Relaxed structures from a DFT study of Ru on Ti's site in TiO2 (P42/mnm)

They can include metastable forms and reference structures, such as a clean host or a free molecule. Learned potentials proposed many of the starting structures, and made any amorphous part.

A periodic cell (O96RuTi47, charge +2, net moment 2 μB), relaxed in HSE06:
144
Lattice="0 9.1924 8.8595 9.1924 0 -8.8595 0 9.1924 -8.8595" pbc="T T T"
O 7.791 7.788 -14.765
Ti 9.159 9.09 -14.738
O 8.295 10.082 -13.291
Ti 6.938 11.436 -13.338
Ti 9.188 4.549 -11.815
O 7.792 7.785 -11.814
Ti 9.183 9.129 -11.793
Ti 4.65 9.218 -11.812
O 6.006 10.601 -11.811
O 7.79 12.376 -11.811
Ti 9.146 13.682 -11.812
O 8.303 5.488 -10.333
Ti 6.933 6.859 -10.335
O 5.496 8.306 -10.343
O 3.711 10.089 -10.332
O 8.298 10.087 -10.337
Ti 6.924 11.458 -10.337
O 5.497 12.887 -10.337
O 8.296 14.674 -10.342
O 3.183 7.737 -8.976
O 7.782 3.199 -8.86
O 5.997 6 -8.864
O 7.788 7.784 -8.859
Ti 4.704 9.234 -8.864
O 6.008 10.594 -8.863
O 3.194 12.378 -8.859
O 7.784 12.379 -8.863
Ti 4.596 13.71 -8.856
Ti 9.166 13.733 -8.863
Ti 9.068 0.073 -8.79
Ti 4.584 4.687 -8.848
O 8.29 0.899 -7.372
Ti 6.859 2.396 -7.393
O 5.487 3.719 -7.385
O 3.689 5.509 -7.394
O 8.311 5.496 -7.376
Ti 6.951 6.941 -7.388
O 0.896 8.3 -7.394
O 5.481 8.295 -7.395
O 3.687 10.049 -7.405
O 8.303 10.089 -7.384
Ti 2.229 11.474 -7.385
O 5.482 12.897 -7.382
O 8.292 14.675 -7.382
Ti 6.836 16.047 -7.389
Ti 2.219 6.862 -7.3
Ti 6.948 11.447 -7.337
O 6.003 1.414 -5.908
O 3.186 3.198 -5.908
O 7.779 3.198 -5.902
Ti 4.658 4.664 -5.881
O 1.394 5.999 -5.914
O 6.005 5.999 -5.898
O 3.179 7.778 -5.922
O 7.785 7.789 -5.908
Ti 4.521 9.19 -5.929
O 1.403 10.599 -5.906
O 5.994 10.605 -5.913
O 3.193 12.38 -5.916
O 7.778 12.382 -5.906
Ti 4.525 13.724 -5.932
Ti 9.117 13.803 -5.889
O 5.994 15.199 -5.907
O 3.71 0.901 -4.433
Ti 2.335 2.352 -4.423
O 5.487 3.71 -4.433
O 3.704 5.496 -4.429
O 8.336 5.505 -4.409
Ti 2.326 6.866 -4.372
Ti 6.906 6.963 -4.427
O 0.895 8.291 -4.428
O 5.493 8.301 -4.431
O 3.696 10.074 -4.438
O 8.294 10.094 -4.443
Ti 2.25 11.436 -4.423
Ti 6.797 11.526 -4.423
O 0.898 12.904 -4.419
O 5.473 12.898 -4.429
O 3.684 14.696 -4.42
O 8.294 14.672 -4.433
Ti 6.815 16.076 -4.428
O 5.481 17.489 -4.423
O 3.19 3.188 -2.953
Ti 4.676 4.596 -2.957
O 1.413 6 -2.956
O 6.007 5.998 -2.956
O 3.194 7.78 -2.958
Ti 4.62 9.175 -2.95
Ti 9.118 9.318 -3.024
O 1.407 10.596 -2.956
O 5.993 10.603 -2.954
O 3.193 12.388 -2.951
O 7.776 12.383 -2.955
Ti 4.518 13.815 -2.965
O 5.997 15.193 -2.953
O 7.799 7.795 -2.946
O 3.172 17.006 -2.935
O 1.456 15.202 -2.838
Ti 2.331 2.25 -1.483
O 0.887 3.705 -1.473
O 3.705 5.487 -1.478
Ti 2.36 6.831 -1.478
Ti 6.944 6.866 -1.47
O 0.892 8.301 -1.478
O 5.487 8.305 -1.482
O 3.705 10.083 -1.481
O 8.311 10.074 -1.478
Ti 2.347 11.471 -1.479
Ti 6.817 11.567 -1.478
O 0.887 12.889 -1.472
O 5.477 12.908 -1.478
O 3.681 14.705 -1.478
Ru 2.212 16.172 -1.478
O 0.936 17.449 -1.478
O 1.398 1.393 -0.009
Ti 0.019 4.569 -0.006
O 1.412 5.998 0.002
O 6.004 6.002 -0.002
O 3.192 7.78 0.001
O 7.792 7.791 -0.006
Ti 0.074 9.216 -0.02
Ti 4.643 9.197 -0.002
O 1.407 10.592 -0.001
O 6.002 10.609 0
O 3.191 12.387 -0.002
O 1.379 15.213 -0.02
Ti 2.326 6.867 1.415
O 0.891 3.699 1.476
O 3.696 5.488 1.474
O 0.901 8.297 1.473
O 5.486 8.304 1.476
O 3.713 10.091 1.478
Ti 2.31 11.57 1.475
O 0.896 12.904 1.468
Ti 0.101 9.223 2.924
Ti 4.583 9.268 2.932
O 1.404 10.593 2.95
Ti 0.004 4.671 2.973
O 1.414 6.013 2.967
O 3.193 7.799 2.959
Ti 2.331 6.975 4.344
O 0.893 8.296 4.439
O 0.888 12.898 4.429
O 1.401 10.593 5.91

A periodic cell (O96RuTi47, charge +1, net moment 3 μB), relaxed in HSE06:
144
Lattice="0 9.1924 8.8595 9.1924 0 -8.8595 0 9.1924 -8.8595" pbc="T T T"
O 7.786 7.793 -14.762
Ti 6.923 6.958 -13.285
O 5.485 8.3 -13.284
O 8.299 10.089 -13.29
Ti 6.905 11.46 -13.316
Ti 9.185 4.548 -11.817
O 7.785 7.783 -11.815
Ti 4.638 9.194 -11.813
O 6.003 10.597 -11.813
O 7.787 12.382 -11.811
Ti 9.167 13.732 -11.813
O 8.3 5.489 -10.337
Ti 6.938 6.858 -10.34
O 5.489 8.305 -10.337
O 3.706 10.09 -10.337
O 8.298 10.088 -10.337
Ti 6.92 11.458 -10.338
O 5.491 12.894 -10.337
O 8.295 14.679 -10.338
O 7.782 3.192 -8.86
O 5.999 6 -8.861
O 3.184 7.786 -8.879
O 7.79 7.788 -8.864
Ti 9.165 9.13 -8.865
Ti 4.658 9.206 -8.864
O 6.003 10.597 -8.864
O 7.787 12.381 -8.861
Ti 4.573 13.723 -8.865
O 6.004 15.195 -8.859
O 8.296 0.893 -7.387
Ti 6.918 2.325 -7.393
O 5.483 3.706 -7.386
O 3.696 5.49 -7.389
O 8.299 5.489 -7.38
Ti 6.825 6.859 -7.379
O 0.893 8.295 -7.383
O 5.482 8.298 -7.39
O 3.7 10.081 -7.385
O 8.295 10.085 -7.384
Ti 2.236 11.451 -7.378
Ti 6.93 11.483 -7.361
O 5.486 12.894 -7.383
O 8.302 14.683 -7.384
Ti 6.832 16.045 -7.387
Ti 2.289 6.929 -7.337
O 6.001 1.407 -5.905
O 3.191 3.195 -5.902
O 7.783 3.19 -5.908
Ti 4.584 4.577 -5.891
Ti 9.162 4.649 -5.911
O 1.406 6.005 -5.913
O 5.998 6.003 -5.91
O 3.188 7.788 -5.917
O 7.785 7.792 -5.904
Ti 0.002 9.169 -5.893
Ti 4.55 9.229 -5.907
O 1.4 10.6 -5.91
O 6.002 10.601 -5.906
O 3.189 12.387 -5.904
O 7.785 12.383 -5.91
Ti 4.599 13.785 -5.92
Ti 9.15 13.824 -5.908
O 5.997 15.193 -5.912
Ti 2.326 2.354 -4.423
O 0.891 3.706 -4.429
O 5.49 3.706 -4.432
O 3.701 5.492 -4.431
O 8.304 5.492 -4.429
Ti 2.298 6.851 -4.404
Ti 6.918 6.954 -4.432
O 0.894 8.301 -4.433
O 5.487 8.302 -4.429
O 3.704 10.085 -4.434
O 8.299 10.088 -4.428
Ti 6.871 11.469 -4.424
Ti 2.319 11.559 -4.432
O 0.895 12.902 -4.424
O 5.486 12.901 -4.429
O 3.701 14.688 -4.426
O 8.301 14.682 -4.434
O 3.189 3.187 -2.955
O 1.409 6.002 -2.956
O 6 5.999 -2.953
O 3.191 7.785 -2.956
O 7.786 7.787 -2.955
Ti 4.596 9.159 -2.957
O 1.405 10.595 -2.953
O 6.001 10.603 -2.954
O 3.19 12.385 -2.953
O 7.784 12.385 -2.953
Ti 4.622 13.843 -2.988
Ti 4.666 4.626 -2.947
Ti 0.07 9.229 -2.949
O 1.406 15.201 -2.934
O 5.999 15.191 -2.95
O 3.186 16.981 -2.933
Ti 2.339 2.263 -1.48
O 0.89 3.706 -1.477
O 3.703 5.49 -1.478
Ti 2.322 6.863 -1.478
Ti 6.941 6.87 -1.471
O 0.893 8.3 -1.478
O 5.486 8.302 -1.478
O 3.704 10.085 -1.478
O 8.312 10.073 -1.478
Ti 2.349 11.468 -1.47
Ti 6.832 11.544 -1.479
O 0.887 12.896 -1.478
O 5.481 12.903 -1.478
O 3.682 14.703 -1.478
Ru 2.287 16.094 -1.478
O 0.909 17.476 -1.478
O 1.404 1.405 0.001
O 3.194 3.192 -0.004
Ti 0.037 4.583 -0.002
O 1.408 6.001 0.001
O 3.19 7.783 0.001
O 7.788 7.789 -0.004
Ti 4.645 9.19 -0.002
Ti 9.13 9.192 0.007
O 1.408 10.599 0.001
O 6 10.601 -0.003
O 3.193 12.386 -0.007
Ti 0.001 13.741 -0.005
Ti 4.55 13.773 0.037
O 1.404 15.199 -0.024
Ti 2.343 6.896 1.446
O 0.89 3.705 1.474
O 3.699 5.491 1.475
O 0.891 8.297 1.477
O 5.485 8.301 1.474
O 3.702 10.084 1.479
Ti 2.23 11.45 1.474
O 0.892 12.9 1.469
Ti 0.009 9.176 2.94
Ti 4.567 9.241 2.948
O 1.398 10.598 2.948
O 1.404 6.004 2.962
O 3.187 7.786 2.958
Ti 2.271 6.908 4.381
O 0.897 8.298 4.428
O 3.702 10.082 4.43
Ti 0.006 9.259 5.899
O 1.403 10.597 5.907

A periodic cell (O96RuTi47, net moment 2 μB), relaxed in HSE06:
144
Lattice="0 9.1924 8.8595 9.1924 0 -8.8595 0 9.1924 -8.8595" pbc="T T T"
O 7.784 7.786 -14.77
O 5.492 8.298 -13.289
O 8.295 10.086 -13.277
Ti 6.925 11.51 -13.284
O 7.785 7.785 -11.814
Ti 4.64 9.228 -11.812
Ti 9.133 9.17 -11.822
O 5.994 10.595 -11.811
O 7.777 12.38 -11.811
O 8.296 5.485 -10.34
Ti 6.903 6.827 -10.339
O 5.487 8.297 -10.336
O 3.698 10.08 -10.34
O 8.298 10.081 -10.334
Ti 6.887 11.556 -10.344
O 5.488 12.894 -10.334
O 8.302 14.686 -10.339
O 7.787 3.186 -8.864
Ti 4.604 4.613 -8.858
O 6.002 5.995 -8.863
O 3.191 7.783 -8.863
O 7.786 7.78 -8.859
Ti 4.631 9.15 -8.857
Ti 9.181 9.235 -8.862
O 5.995 10.593 -8.858
O 3.177 12.364 -8.86
O 7.787 12.387 -8.867
Ti 9.185 13.733 -8.865
O 7.817 17.006 -8.855
Ti 6.828 2.248 -7.394
O 5.486 3.704 -7.382
O 3.706 5.483 -7.386
O 8.296 5.485 -7.381
Ti 2.256 6.815 -7.389
Ti 6.943 6.924 -7.396
O 5.487 8.294 -7.387
O 3.697 10.078 -7.381
O 8.297 10.084 -7.392
Ti 6.85 11.428 -7.375
Ti 2.354 11.529 -7.368
O 5.487 12.895 -7.387
O 8.299 14.683 -7.383
Ti 6.925 16.124 -7.359
O 8.278 0.914 -7.332
O 0.916 8.275 -7.331
O 5.991 1.406 -5.904
O 3.186 3.188 -5.908
O 7.782 3.197 -5.896
Ti 4.637 4.614 -5.892
Ti 9.124 4.592 -5.903
O 1.407 5.99 -5.904
O 5.998 5.999 -5.902
O 3.197 7.781 -5.896
O 7.784 7.785 -5.911
Ti 0.028 9.208 -5.937
Ti 4.527 9.179 -5.905
O 1.404 10.597 -5.901
O 6.001 10.597 -5.913
O 3.188 12.38 -5.915
O 7.787 12.383 -5.91
Ti 4.641 13.772 -5.906
Ti 9.142 13.804 -5.907
O 6.003 15.196 -5.913
O 5.484 3.704 -4.427
O 3.704 5.483 -4.425
O 8.303 5.49 -4.432
Ti 2.298 6.936 -4.421
Ti 6.857 6.922 -4.443
O 0.893 8.295 -4.419
O 5.492 8.299 -4.43
O 3.701 10.08 -4.432
O 8.298 10.085 -4.443
Ti 2.235 11.492 -4.418
Ti 6.958 11.471 -4.438
O 0.891 12.89 -4.429
O 5.486 12.897 -4.438
O 3.706 14.679 -4.435
O 8.301 14.68 -4.434
Ti 2.351 16.089 -4.436
Ti 6.844 16.1 -4.421
Ti 0.038 4.633 -2.956
Ti 4.532 4.576 -2.956
O 1.402 5.995 -2.952
O 3.185 7.78 -2.951
O 7.787 7.784 -2.958
Ti 4.648 9.263 -2.954
O 1.405 10.599 -2.953
O 5.994 10.599 -2.964
O 3.192 12.382 -2.958
O 7.782 12.386 -2.962
Ti 4.561 13.731 -2.961
Ti 0.06 13.856 -2.952
O 1.41 15.183 -2.963
O 6.005 15.194 -2.957
O 3.199 16.97 -2.961
O 3.186 3.186 -2.949
O 6.005 6.005 -2.949
Ti 9.171 9.156 -2.929
Ti 2.317 2.246 -1.484
O 0.889 3.698 -1.477
O 3.703 5.484 -1.473
Ti 6.879 6.843 -1.506
Ti 2.291 6.962 -1.481
O 0.893 8.296 -1.477
O 5.493 8.301 -1.477
O 3.704 10.086 -1.48
O 8.279 10.105 -1.532
Ti 2.293 11.441 -1.465
Ti 6.928 11.541 -1.467
O 0.893 12.896 -1.477
O 5.486 12.896 -1.48
O 3.707 14.675 -1.479
Ti 2.352 16.114 -1.463
O 0.917 17.467 -1.529
Ru 0.002 0.001 -0.001
O 1.378 1.372 -0.008
Ti 0.044 4.55 0.003
Ti 4.6 4.647 0.001
O 1.401 5.994 0.002
O 6.011 6.009 -0.007
O 3.194 7.788 -0.008
Ti 4.6 9.131 -0.002
O 1.405 10.595 -0.007
O 6.005 10.597 -0.001
O 3.192 12.381 -0.001
O 1.408 15.194 -0.001
O 0.889 3.694 1.473
O 3.704 5.486 1.467
Ti 2.248 6.841 1.488
O 0.893 8.296 1.475
O 5.492 8.298 1.47
O 3.704 10.084 1.476
Ti 2.337 11.546 1.483
O 0.894 12.894 1.47
O 1.409 5.996 2.946
Ti 4.546 9.22 2.95
O 3.195 7.783 2.95
Ti 0.053 9.176 2.96
O 1.404 10.597 2.952
O 0.896 8.296 4.414
O 3.7 10.081 4.428
Ti 2.243 11.491 4.424
O 0.891 12.89 4.43
O 1.406 10.595 5.902

A periodic cell (O96RuTi47, charge -1, net moment 1 μB), relaxed in HSE06:
144
Lattice="0 9.1924 8.8595 9.1924 0 -8.8595 0 9.1924 -8.8595" pbc="T T T"
O 7.785 7.787 -14.77
O 8.302 5.495 -13.294
Ti 6.934 6.868 -13.271
O 5.493 8.305 -13.293
O 8.293 10.087 -13.279
Ti 9.128 9.204 -11.867
O 7.787 7.786 -11.815
Ti 4.616 9.158 -11.81
O 5.995 10.6 -11.811
O 7.78 12.385 -11.809
Ti 6.966 11.497 -10.358
O 8.3 5.491 -10.331
Ti 6.85 6.85 -10.326
O 5.49 8.3 -10.337
O 3.7 10.081 -10.335
O 8.295 10.089 -10.34
O 5.486 12.898 -10.333
O 8.302 14.682 -10.337
O 7.777 3.196 -8.859
O 5.999 6.003 -8.863
O 3.192 7.781 -8.859
O 7.785 7.788 -8.856
Ti 4.607 9.253 -8.854
O 1.414 10.609 -8.855
O 5.997 10.594 -8.856
O 7.792 12.39 -8.864
Ti 4.635 13.742 -8.868
Ti 9.144 13.807 -8.867
Ti 6.843 2.273 -7.401
O 5.481 3.712 -7.383
O 3.707 5.486 -7.38
O 8.299 5.491 -7.385
Ti 2.262 6.853 -7.401
Ti 6.916 6.949 -7.37
O 5.49 8.299 -7.383
O 3.704 10.083 -7.383
O 8.297 10.089 -7.386
Ti 6.927 11.408 -7.373
Ti 2.319 11.549 -7.405
O 5.489 12.899 -7.387
O 8.305 14.685 -7.385
Ti 6.922 16.149 -7.37
O 8.245 0.941 -7.315
O 0.935 8.251 -7.31
Ti 0.023 9.236 -6
O 5.978 1.417 -5.896
O 3.186 3.187 -5.906
O 7.775 3.211 -5.895
Ti 9.13 4.526 -5.906
Ti 4.624 4.665 -5.899
O 1.412 5.983 -5.894
O 6 6.004 -5.905
O 3.207 7.779 -5.893
O 7.786 7.786 -5.91
Ti 4.54 9.123 -5.906
O 1.404 10.599 -5.906
O 6.008 10.604 -5.91
O 3.189 12.38 -5.9
O 7.791 12.388 -5.911
Ti 4.668 13.806 -5.904
Ti 9.185 13.758 -5.909
O 6.003 15.192 -5.903
Ti 2.321 11.476 -4.461
Ti 2.35 2.284 -4.448
Ti 6.83 2.31 -4.419
O 5.486 3.704 -4.431
O 3.705 5.487 -4.427
O 8.303 5.495 -4.43
Ti 2.23 6.92 -4.419
Ti 6.932 6.89 -4.405
O 0.894 8.295 -4.419
O 5.492 8.306 -4.427
O 3.696 10.081 -4.433
O 8.297 10.091 -4.442
Ti 6.909 11.447 -4.447
O 0.885 12.89 -4.433
O 5.487 12.9 -4.434
O 3.706 14.679 -4.432
O 3.191 3.191 -2.96
Ti 0.031 4.572 -2.952
O 1.404 5.999 -2.951
O 6.002 6.003 -2.962
O 7.787 7.787 -2.957
Ti 4.659 9.226 -2.96
O 5.982 10.608 -2.97
O 3.188 12.382 -2.957
O 7.779 12.406 -2.963
Ti 0.059 13.813 -2.957
Ti 4.54 13.76 -2.972
O 1.414 15.174 -2.971
O 6.007 15.197 -2.954
O 3.214 16.971 -2.964
Ti 4.54 4.604 -2.944
O 3.187 7.785 -2.949
Ti 9.165 9.174 -2.853
O 1.404 10.596 -2.949
O 0.943 17.444 -1.55
Ti 2.253 2.25 -1.497
O 0.888 3.701 -1.48
O 3.704 5.489 -1.479
Ti 6.834 6.869 -1.457
Ti 2.33 6.952 -1.494
O 0.898 8.294 -1.464
O 5.489 8.304 -1.482
O 3.701 10.087 -1.475
O 8.25 10.137 -1.55
Ti 2.238 11.454 -1.494
Ti 6.929 11.562 -1.467
O 0.892 12.895 -1.48
O 5.481 12.902 -1.477
O 3.707 14.676 -1.482
Ti 2.356 16.123 -1.461
O 3.191 3.193 0.003
Ti 0.01 4.659 0.002
O 1.405 5.993 0.006
O 6 6.003 -0.003
O 3.2 7.789 -0.003
O 7.774 7.778 -0.007
Ti 0.039 9.134 0.006
Ti 4.555 9.22 -0.003
Ru 9.191 9.193 -0.002
O 1.404 10.601 -0.004
O 5.993 10.606 -0.001
O 3.189 12.387 0.004
Ti 4.596 13.77 -0.001
O 1.41 15.191 -0.001
O 0.889 3.703 1.479
O 3.702 5.491 1.477
Ti 2.325 6.82 1.487
O 0.894 8.302 1.471
O 5.493 8.307 1.479
O 3.701 10.085 1.472
Ti 2.31 11.541 1.462
O 0.893 12.895 1.476
O 1.416 6.003 2.95
O 3.2 7.787 2.949
Ti 0.059 9.211 2.996
Ti 4.585 9.157 2.953
O 1.407 10.596 2.953
Ti 2.267 6.885 4.414
O 0.9 8.293 4.417
O 3.697 10.082 4.431
O 0.888 12.893 4.433
O 1.406 10.597 5.911

A periodic cell (O96RuTi47, charge -2), relaxed in HSE06:
144
Lattice="0 9.1924 8.8595 9.1924 0 -8.8595 0 9.1924 -8.8595" pbc="T T T"
Ti 9.168 9.184 -14.916
O 7.782 7.786 -14.775
O 8.306 5.5 -13.296
O 5.496 8.31 -13.296
O 8.292 10.095 -13.286
Ti 9.177 9.261 -11.903
Ti 9.154 4.544 -11.821
O 7.79 7.792 -11.809
Ti 4.546 9.134 -11.821
O 6.002 10.608 -11.811
O 7.783 12.39 -11.811
Ti 6.934 6.95 -10.364
Ti 6.931 11.423 -10.367
O 8.299 5.499 -10.335
O 5.495 8.303 -10.338
O 3.71 10.081 -10.338
O 8.295 10.093 -10.344
O 5.486 12.901 -10.337
O 8.309 14.682 -10.336
O 7.769 3.21 -8.862
Ti 4.614 4.581 -8.857
O 6 6.005 -8.853
O 3.205 7.774 -8.862
O 7.786 7.79 -8.863
Ti 4.619 9.237 -8.871
O 5.997 10.593 -8.863
O 7.793 12.389 -8.859
Ti 4.646 13.742 -8.869
Ti 9.146 13.761 -8.859
O 7.746 16.944 -8.848
Ti 6.9 2.321 -7.413
O 5.475 3.715 -7.38
O 3.709 5.482 -7.376
O 8.299 5.497 -7.386
Ti 2.321 6.916 -7.419
Ti 6.856 6.869 -7.399
O 5.493 8.3 -7.384
O 3.705 10.076 -7.383
O 8.294 10.089 -7.386
Ti 6.973 11.437 -7.366
Ti 2.25 11.454 -7.376
O 5.488 12.897 -7.383
O 8.305 14.675 -7.382
Ti 6.856 16.072 -7.425
O 8.226 0.967 -7.313
O 0.961 8.233 -7.306
O 5.968 1.422 -5.892
O 3.185 3.192 -5.904
O 7.772 3.227 -5.893
Ti 4.522 4.577 -5.898
Ti 9.177 4.555 -5.912
O 1.416 5.976 -5.889
O 6.007 6.01 -5.903
O 3.22 7.779 -5.891
O 7.789 7.789 -5.902
Ti 4.588 9.171 -5.915
O 1.404 10.6 -5.92
O 6.001 10.596 -5.91
O 3.195 12.385 -5.899
O 7.783 12.377 -5.909
Ti 4.595 13.723 -5.899
O 5.999 15.191 -5.889
Ti 9.175 9.137 -5.831
Ti 6.929 11.469 -4.458
Ti 6.905 16.079 -4.484
Ti 2.301 2.282 -4.375
Ti 6.85 2.346 -4.412
O 5.489 3.706 -4.433
O 3.704 5.492 -4.43
O 8.303 5.499 -4.423
Ti 6.897 6.859 -4.44
Ti 2.264 6.957 -4.417
O 0.899 8.297 -4.427
O 5.495 8.308 -4.423
O 3.695 10.083 -4.438
O 8.293 10.092 -4.436
Ti 2.325 11.478 -4.408
O 0.885 12.89 -4.437
O 5.486 12.898 -4.433
O 3.703 14.68 -4.43
O 3.193 3.197 -2.973
O 5.998 6.002 -2.965
Ti 4.643 9.207 -2.958
O 1.404 10.598 -2.958
O 5.969 10.612 -2.968
O 3.184 12.378 -2.957
O 7.772 12.415 -2.971
Ti 0.031 13.801 -2.956
Ti 4.624 13.856 -2.962
O 1.417 15.162 -2.969
O 6.004 15.2 -2.957
O 3.221 16.967 -2.971
Ti 4.587 4.653 -2.933
O 1.407 6.01 -2.949
O 3.188 7.79 -2.95
O 7.787 7.788 -2.94
O 8.226 10.16 -1.551
O 0.964 17.422 -1.552
O 0.885 3.713 -1.481
O 3.702 5.492 -1.481
Ti 2.259 6.898 -1.51
Ti 6.939 6.941 -1.478
O 0.902 8.294 -1.46
O 5.486 8.313 -1.479
O 3.696 10.087 -1.473
Ti 2.328 11.529 -1.458
Ti 6.863 11.485 -1.457
O 0.892 12.892 -1.477
O 5.48 12.91 -1.48
O 3.713 14.677 -1.485
Ti 2.281 16.056 -1.459
Ti 2.315 2.334 -1.429
Ru 0 0.002 -0.003
O 1.442 1.447 -0.013
O 3.202 3.204 0.001
Ti 0.006 4.65 -0.007
O 1.403 5.993 -0.001
O 5.989 5.992 0
O 3.2 7.791 0.004
Ti 0.062 9.138 0.015
Ti 4.535 9.177 -0.005
O 1.404 10.6 0.003
O 5.985 10.618 0
O 3.19 12.386 -0.007
O 1.421 15.182 0.001
O 0.88 3.705 1.479
O 3.7 5.493 1.479
Ti 2.366 6.848 1.491
O 0.89 8.299 1.472
O 5.481 8.308 1.48
O 3.694 10.086 1.476
Ti 2.246 11.455 1.511
O 0.892 12.892 1.477
O 1.409 5.999 2.95
Ti 4.649 9.235 2.948
O 1.403 10.597 2.95
Ti 0.06 13.845 2.95
O 3.189 7.78 2.95
Ti 2.284 6.9 4.396
O 0.901 8.29 4.425
O 3.692 10.079 4.434
O 0.884 12.89 4.437
O 1.407 10.602 5.915
Ti 0.01 9.211 6.061
